First-principles data

| formula | system | theory | remark | result |
|---|---|---|---|---|
| reaction Al(C2H5)2Cl* → Al(C2H5)Cl* + C2H5* on Al-terminated D0₂₃-ZrAl3(110) | - | RPBE//rev-vdW-DF2 | this method puts whole depositions too far uphill | energy of reaction with all species adsorbed separately -0.31 eV |
| gas-phase reaction Hf(NH2)3I + NH3 → Hf(NH2)4 + HI | - | ωB97M-V//ωB97X-D3(BJ) | this method missed its lab check on transition metals' reaction enthalpies | ΔH_rxn at 298 K 95.8 kJ mol⁻¹; free enthalpy of reaction ΔrG at 100 °C and 1 bar 92.9 kJ mol⁻¹; free enthalpy of reaction ΔrG at 200 °C and 1 bar 91.6 kJ mol⁻¹; free enthalpy of reaction ΔrG at 300 °C and 1 bar 90.1 kJ mol⁻¹; free enthalpy of reaction ΔrG at 400 °C and 1 bar 88.3 kJ mol⁻¹ |
| fluorinated monoclinic HfO2(-111) with 18.3 × 10¹⁴ F atoms/cm² | one impact of a neutral 50 eV Ar atom, incident along the normal, aimed at a point 0.1 Å from the middle of the widest gap between the top atoms, on a line that passes 1.73 Å from F 1.0 Å above the top and 1.85 Å from F 0.3 Å above the top, slab at 0 K | r2SCAN molecular dynamics | not checked against measurements; the total energy wasn't well conserved; one trajectory, not a mean | final translational energy E_f of scattered Ar 14.20 eV; energy ratio E1/E0 of the scattered Ar projectile 28.4 % |
| rutile (TiO2) | point defect Mn_Ti, charge +1, spin 2, about C1 symmetry, nucleus: Mn with 6 O at 1.86 to 1.96 Å, part of the defect and with the most spin | DD-PBE0 on HSE06 geometries | transition-metal guests' couplings missed their lab check; a lower, rearranged state exists; the orbital term is left out, and may be large | isotropic part of the manganese-55 hyperfine interaction -99.5 MHz; uniaxial hyperfine parameter b of manganese-55 (defined by A∥ = a + 2b) 2.02 MHz |